DFT results

crystal  space group  case  theory  remark  result
indium gallium zinc oxide  P2/m  substitutional Cr impurity at the Ga site (Cr(Ga)), cation-ordered structure, total magnetic moment 2 μB for q = +1 and 3 μB for q = 0  HISS  such barriers missed their lab check, and real ones can be far lower  classical e⁻ capture barrier (CCD curve crossing, q_initial = +1) 0.02 eV; Marcus activation energy for electron capture by the defect in charge state +1 0.03 eV; classical barrier for hole capture at charge state 0 (configuration-coordinate diagram) 0.09 eV; activation barrier for capture of a hole at charge 0, Marcus model 0.06 eV
monoclinic hafnium(IV) oxide  P2₁/c  substitutional Os impurity at the Hf site (Os(Hf)), μ_tot(q = +2) = 2 μB, μ_tot(q = +1) = 3 μB  HSE  a lower electronic state was found; the carrier changes its orbital on the way; the host also self-traps holes; from an extrapolated curve; such barriers missed their lab check, and real ones can be far lower  classical barrier for hole capture at charge state +1 (configuration-coordinate diagram) 0.00 eV
4H-carborundum  P6₃mc  substitutional Hg impurity at the Si site (Hg(Si)), at a hexagonal (h) Si lattice site, total spin moment 3 μB in the +1 charge state and 2 μB in the 0 charge state  HSE  such barriers missed their lab check, and real ones can be far lower  classical barrier for hole capture at charge state 0 (configuration-coordinate diagram) 0.08 eV; activation barrier for capture of a hole at charge 0, Marcus model 0.06 eV
β-Ga2O3  C2/m  As on O's site, on the O site with 4 Ga neighbours at a mean 2.01 Å, net spin 1 μB at charge +4 and 0 μB at charge +3  HISS  it has rearranged away from the named sites; one charge is never the lowest (negative U); an unsure charge correction; one vibration describes it poorly; the host also self-traps holes; such barriers missed their lab check, and real ones can be far lower  classical barrier for hole capture at charge state +3 (configuration-coordinate diagram) 0.12 eV; activation barrier for capture of a hole at charge +3, Marcus model 0.06 eV
beta-trisilicon tetranitride  P6₃/m  complex formed by H in an interstitial position and a substitutional B impurity at the Si site (Hᵢ–B(Si)), total magnetic moment 1 μB for q = -1 and 0 μB for q = -2, metastable configuration at q = -2  HISS  one charge is never the lowest (negative U); it has rearranged away from the named sites; the pair isn't bound at some charges; one vibration describes it poorly; from an extrapolated curve; such barriers missed their lab check, and real ones can be far lower  classical barrier for hole capture at charge state -2 (configuration-coordinate diagram) 0.98 eV
wurtzite GaN  P63mc  interstitial F, net spin 1 μB at charge 0 and 0 μB at charge -1  HSE  one charge is never the lowest (negative U); such barriers missed their lab check, and real ones can be far lower  classical e⁻ capture barrier (CCD curve crossing, q_initial = 0) 0.14 eV
elemental silicon-I  -  complex formed by a vacancy and substitutional Ge (V(Si)–Ge(Si)), μ_tot(q = +1) = 1 μB, μ_tot(q = 0) = 0 μB  HISS  the spin is unsure; a lower electronic state was found; the carrier changes its orbital on the way; from an extrapolated curve; such barriers missed their lab check, and real ones can be far lower  classical e⁻ capture barrier (CCD curve crossing, q_initial = +1) 0.04 eV; Marcus activation energy for electron capture by the defect in charge state +1 0.03 eV; classical barrier for hole capture at charge state 0 (configuration-coordinate diagram) 0.00 eV; activation barrier for capture of a hole at charge 0, Marcus model 0.00 eV